DFT results

With TASK, we obtain for a vacancy on the Ga site near the interface of HfO2 and GaAs (110) (1.1 Å into the GaAs from interface 2, the lower (110) face of GaAs against HfO2, at a site bonded to 3 As + 1 O) (remark: one site in one model; includes a wider rearrangement of the stack; the defect moves or rebonds away from this site; not converged with the cell's size; the same calculation in HSE06 missed its lab check) a (-1/-3) charge transition level above the VBM of GaAs of 0.59 eV. Calculations on AlCpCl2 adsorbed on Al/Ru-terminated RuAl(110) with RPBE//rev-vdW-DF2 (remark: the same calculation in rev-vdW-DF2 missed its lab check; an adsorbate's ring lies on the surface, and has nearly left its metal) yield an E_ads (negative if bound) of -1.51 eV and an E_form using solid Al and CH4, HCl and H2 gases as references of 2.91 eV. With HISS + transition-state theory with a kT/h prefactor, we obtain for a regular O atom near the interface of amorphous SiO2 on rutile SnO2(101) (3.7 Å into the amorphous SiO2 from interface 1, total charge +1, reaction: O-H → H on another O, sought towards the channel's middle) (remark: one path at one site in one model; a higher saddle may be missing; not checked against measurements) a log10 of the ZPE-corrected reverse rate constant in s⁻¹ at 125 °C of -2.0 and a log10 of the ZPE-corrected reverse rate constant in s⁻¹ at 400 °C of 4.3. Calculations on the band of the C-N stretch of N bonded to C and Mo (mixed with the rock of CH3 bonded to C; skeletal bend at C bonded to three C and N; the lower in wavenumber of 2 such; one mode per cell) at the reacting site after the step N-H* + Mo(NtBu)2(NMe2)2 → N-Mo(NtBu)2(NMe2)* + HNMe2 on β-phase Si3N4 (0001) surface with areal densities of 6.0 NH2/nm² and 6.0 NH/nm² (1.5 nm² cell) with r²SCAN+rVV10 (remark: not checked against measurements; the product may have lower forms) yield an integrated IR absorption intensity per cell, polarised along the surface normal of 0.9 km/mol. With rev-vdW-DF2, we obtain for a bilayer of H-WSeTe (Te-W-Se from the bottom) on H-WSeTe (Se-W-Te from the bottom) in AbA BcB stacking (sites lettered from the bottom, anions in capitals) (remark: not checked against measurements) a ΔV (top vacuum − bottom vacuum) of -31.7 mV, an interlayer shear phonon frequency with the layers treated as rigid of 13.6 cm-1, a rigid-layer breathing mode frequency of 22.7 cm-1, a splitting between the two highest valence bands at K of 51 meV and an average electrostatic potential at the top-layer atoms relative to the bottom-layer atoms of -28.2 mV. Calculations on S on Si's site next to interstitial Cl in diamond cubic Si (space group Fd-3m) (in its lowest form at each charge) with r2SCAN meta-GGA yield a P_min (q = +1, EF at VBM), lowest principal value of the elastic dipole tensor Pij (P > 0 for expansion) of 0.5 eV, an elastic dipole P_mid (intermediate eigenvalue, positive for outward expansion of the crystal), charge +1, EF = VBM of 0.5 eV and an elastic dipole tensor, max. principal value (q = +1, EF at VBM, > 0 for expansion) of 32.3 eV. With DD-r²SCAN, we obtain for Pb_Zr in monoclinic ZrO2 (net spin 1 μB at charge +1 and 0 μB at charge 0) (remark: the host itself traps this carrier about as well) a donor level (+/0) above Ev of 0.68 eV and a donor level (+/0) below Ec of 5.33 eV. With r²SCAN on HSE06 geometries, we obtain for a nearest-neighbor Ga_Al–Ga_Al pair in α-Al2O3 (space group R-3c) (charge -1, spin 1/2, about C1 symmetry) (remark: this charge is never the stable one) a total spin population on the Al atoms of 0.04 electrons, a total spin population on the Ga atoms of 0.43 electrons and a total spin population on the O atoms of 0.53 electrons.